| compound | case | functional | remark | result |
|---|---|---|---|---|
| clean Si(001)-2×1 | band of the Si-H stretch of SiH bonded to two Cl and Ge (one mode per cell) at the reacting site after the step SiH2Cl2(g) → SiHCl2* + H* (at the two atoms of one dimer (bare Si and bare Ge)), 2.4 nm² cell | GGA-PBEsol | not checked against measurements; the product may have lower forms; rough, from few k-points | total in-plane IR intensity per cell (both components added) 150 km/mol |
| amorphous SiO2 slab bearing 4.1 OH per square nanometer of surface | band of the Si-O stretch of OH bonded to Si (mixed with the motion of the slab's own bonds; the lower in wavenumber of 2 such; one mode per cell) at the reacting site after the step O-H* + SiMe2(NMe2)2 → O-SiMe(NMe2)2* + CH4, 1.5 nm² per periodic cell | r²SCAN+rVV10 | not checked against measurements; one small patch, and a learned potential made the glass; the product may have lower forms | surface-normal component of the infrared intensity per cell 4.7 km/mol |
| (0001) face of beta-Si3N4 carrying 6.0 NH2 sites and 6.0 NH sites per nm² | band of the symmetric C-H stretch of CH3 bonded to Si (3 modes per cell) at the reacting site after the step N-H* + SiMe3Cl → N-SiMe3* + HCl, 1.5 nm² per periodic cell | GGA-PBEsol | not checked against measurements; the product may have lower forms; rough, from few k-points | total in-plane IR intensity per cell (both components added) 22 km/mol |
| hydroxylated α-Al2O3(0001) surface with 15.3 bridging OH groups per nm² | band of the C-C stretch of CH bonded to two C (the higher in wavenumber of 2 such; one mode per cell) at the reacting site after the step O-H* + Hf(MeCp)2Me(OMe) → O-Hf(MeCp)2(OMe)* + CH4, 1.4 nm² per periodic cell | GGA-PBEsol | not checked against measurements; the product may have lower forms | surface-normal component of the infrared intensity per cell 0.1 km/mol |
| pristine Ru(0001) | band of the antisymmetric deformation of CH3 bonded to three Ru (the higher in wavenumber of 2 such; one mode per cell) at the reacting site before the step Me* + H* → CH4 (earlier: CH4 dissociates at a bond to H), 1.0 nm² per periodic cell | GGA-PBEsol | not checked against measurements | surface-normal component of the infrared intensity per cell 0.0 km/mol |
| pristine Mo(110) | band of the up-and-down vibration of H bonded to three Mo (mixed with the in-plane vibration of H bonded to three Mo; one mode per cell) at the reacting site before the step F* + H* → HF (earlier: HF dissociates at a bond to H), 1.1 nm² per periodic cell | r²SCAN+rVV10 | not checked against measurements | surface-normal component of the infrared intensity per cell 0.6 km/mol |
| hydroxyl-terminated monoclinic HfO2(-111) with 2.3 terminal and 2.3 bridged OH per nm² | band of the O-H stretch of OH bonded to Hf (one mode per cell) at the reacting site before the step O-H* + MoO2Cl2 → O-MoO2Cl* + HCl, 1.3 nm² per periodic cell | r²SCAN+rVV10 | not checked against measurements | surface-normal component of the infrared intensity per cell 13 km/mol |
| H-terminated Si0.5Ge0.5(100)-(2×1) (one H per dimer atom) | band of the Ge-H stretch of GeH bonded to three Si (mixed with the Ge-H stretch of GeH bonded to Ge and two Si; one mode per cell), 1.2 nm² per periodic cell | r²SCAN+rVV10 | not checked against measurements; this method's intensities are noisy on Si and Ge, and weak ones by twofold or more; one random arrangement of the alloy | surface-normal component of the infrared intensity per cell 72 km/mol |
| OH/H-terminated Ge(100)-(2×1) (one of each per dimer, all OH on the same side of the dimer row) | band of the torsion of OH bonded to Ge (one mode per cell) at the reacting site after the step O-H* + Hf(NMe2)4 → O-Hf(NMe2)3* + HNMe2, 1.3 nm² per periodic cell | rev-vdW-DF2 | not checked against measurements; the product may have lower forms | surface-normal component of the infrared intensity per cell 0.1 km/mol |
| hydroxylated bixbyite In2O3(111), with 3.4 bridging OH per nm² | band of the bend of OH bonded to three In (the higher in wavenumber of 2 such; one mode per cell) at the reacting site after the step O-H* + MoO2Cl2 → O-MoO2Cl* + HCl, 1.8 nm² cell | GGA-PBEsol | not checked against measurements; noisy force constants; the product may have lower forms | surface-normal component of the infrared intensity per cell 0.0 km/mol |
| hydroxylated m-ZrO2(-111) with 4.5 bridging OH/nm² | band of the skeletal bend at Zr bonded to Cl and six O (mixed with the Hf-O stretch of O bonded to Hf and two Zr; bend of OH bonded to Hf and Zr; one mode per cell) at the reacting site after the step O-H* + HfCl4 → O-HfCl3* + HCl, 1.3 nm² per periodic cell | GGA-PBEsol | not checked against measurements; the product may have lower forms; rough, from few k-points | total in-plane IR intensity per cell (both components added) 220 km/mol |
| 4H-SiC(0001), with one OH on each top Si atom | band of the bend of OH bonded to Si (the lower in wavenumber of 2 such; 11 modes per cell), 1.0 nm² cell | r²SCAN+rVV10 | not checked against measurements; an idealized termination | surface-normal component of the infrared intensity per cell 0.0 km/mol |
| amorphous InGaZnO4 slab bearing 6.9 OH per square nanometer of surface | band of the bend of OH bonded to In and Zn (mixed with the bend of OH bonded to two Zn; the lower in wavenumber of 2 such; one mode per cell), 1.2 nm² per periodic cell | rev-vdW-DF2 | not checked against measurements; one small patch, and a learned potential made the glass | surface-normal component of the infrared intensity per cell 40 km/mol |